Computed values

C₃Ge₆Si₅ (Cm), at 2 GPa; GGA-PBEsol; DOS within ~0.4 eV of EF 0.097 states/eV per atom
Al₃Ga₃N₄Sb₂ (P3m1); SCAN; DOS within ~0.4 eV of EF 0.188 states/eV per atom
BiCo₂O₈Sb (Immm); GGA-PBEsol; DOS within ~0.4 eV of EF 0.515 states/eV per atom
BaSrCdLaTe4 (Imma), Imma order with 100% unlike pairs; GGA-PBEsol; DOS within ~0.4 eV of EF 0.528 states/eV per atom; GH 16.91 GPa; Hill-averaged Young's modulus 44.62 GPa; energy relative to the P2/m ordering 10.52 meV per atom; Poisson's ratio (Voigt–Reuss–Hill average) 0.319; polycrystalline P-wave velocity 3.261 km/s
NbMo2SiC4 (P3m1), P3m1 order with 30% unlike pairs; HSE; DOS within ~0.4 eV of EF 0.354 states/eV per atom
KO₃Ru (Pm3̄m); r²SCAN; DOS within ~0.4 eV of EF 0.730 states/eV per atom
Ga₈GeO₄Si₃ (C2); GGA-PBEsol; DOS within ~0.4 eV of EF 0.111 states/eV per atom
NbTe2 (P-6m2), -2% uniaxial strain along [1-100]; HISS; DOS within ~0.4 eV of EF 0.638 states/eV per atom
LaCoRhPt3 (Imma); mBEEF (remark: not the ground state); DOS within ~0.4 eV of EF 0.760 states/eV per atom; spin polarization ratio near the Fermi energy -12.94 %; largest on-site spin moment 2.130 μ_B
In₁₂Mn (Im3̄), at 1 GPa; LDA; DOS within ~0.4 eV of EF 0.531 states/eV per atom; spin polarization ratio near the Fermi energy -19.32 %; largest on-site spin moment 3.392 μ_B
OS₂Se₃Sn₄Te₂ (Pm), (001) in-plane biaxial strain of +2.4%; SCAN; DOS within ~0.4 eV of EF 0.198 states/eV per atom
Co₂Sn₅Y₄ (C2/m), (010) in-plane biaxial strain of -0.5%; GGA-PBEsol; DOS within ~0.4 eV of EF 0.654 states/eV per atom; strain energy 0.507 meV per atom; average of the two in-plane principal stresses (tension taken as positive) -0.770 GPa
AuMg₃Rh₄ (P4/mmm); GGA-PBEsol; DOS within ~0.4 eV of EF 0.864 states/eV per atom
Hf3O (P-31c); r²SCAN; DOS within ~0.4 eV of EF 0.376 states/eV per atom
Co₃FeNi₃ (P6₃/m); rVV10; DOS within ~0.4 eV of EF 0.806 states/eV per atom; spin polarization ratio near the Fermi energy -43.13 %; largest on-site spin moment 2.601 μ_B
Sb₂Se₆Sn₃ (P3̄1m); LDA; DOS within ~0.4 eV of EF 0.146 states/eV per atom
Si3GeSn2 (P3m1), -3% biaxial strain in the (0001) plane; GGA-PBEsol; DOS within ~0.4 eV of EF 0.213 states/eV per atom; strain energy 21.42 meV per atom; average of the two in-plane principal stresses (tension taken as positive) -4.513 GPa
Ga6N2P3Sb (Pm); GGA-PBEsol; DOS within ~0.4 eV of EF 0.098 states/eV per atom
CoNiAgSb4 (C2/m), +0.5% biaxial strain in the (010) plane; LDA; DOS within ~0.4 eV of EF 0.577 states/eV per atom
B2 CoFe; r²SCAN; DOS within ~0.4 eV of EF 0.421 states/eV per atom; spin polarization ratio near the Fermi energy -37.04 %; largest on-site spin moment 3.101 μ_B; vs lab value: ordered moment = 2.9 μB (for Fe)
RuSiZr (Pnma), uniaxial strain ∥ [001]: +2.4%; r²SCAN; DOS within ~0.4 eV of EF 0.464 states/eV per atom; strain energy 4.099 meV per atom; applied uniaxial stress (σ > 0 for tension) 3.463 GPa
MnZn12 (Im-3); HSE12s; DOS within ~0.4 eV of EF 0.282 states/eV per atom; spin polarization ratio near the Fermi energy -4.21 %; largest on-site spin moment 4.263 μ_B
Cu₂GeTe₃ (Cm), ordered, space group Imm2; GGA-PBEsol; DOS within ~0.4 eV of EF 0.239 states/eV per atom
Ag₃Ni₁₂Sn (P4/mmm); TM; DOS within ~0.4 eV of EF 1.158 states/eV per atom; spin polarization ratio near the Fermi energy -47.13 %; largest on-site spin moment 0.553 μ_B
V2TaIr9 (P4/mmm); HSE; DOS within ~0.4 eV of EF 0.315 states/eV per atom
Ni9Al2Si (P4/mmm), at 3 GPa; r²SCAN; DOS within ~0.4 eV of EF 0.879 states/eV per atom
Cu₁₂W (Im3̄); r²SCAN; DOS within ~0.4 eV of EF 0.509 states/eV per atom
Mg₈RhU₂ (P4/mmm); r²SCAN; DOS within ~0.4 eV of EF 0.995 states/eV per atom; spin polarization ratio near the Fermi energy 33.80 %; largest on-site spin moment 2.785 μ_B
IrLa₂O₅ (I4/m), (100) in-plane biaxial strain of +0.8%; optB88-vdW; DOS within ~0.4 eV of EF 0.618 states/eV per atom
α-GeTa₃, (001) in-plane biaxial strain of -1.5%; BEEF-vdW; DOS within ~0.4 eV of EF 0.646 states/eV per atom
Hf₂Nb₄ScZr (Cmm2), ordered Cmm2 structure with 67% unlike-atom pairs; HSE; DOS within ~0.4 eV of EF 1.069 states/eV per atom
B₄UW (Cmmm), (001) in-plane biaxial strain of +1%; BLYP; DOS within ~0.4 eV of EF 0.836 states/eV per atom; spin polarization ratio near the Fermi energy 19.62 %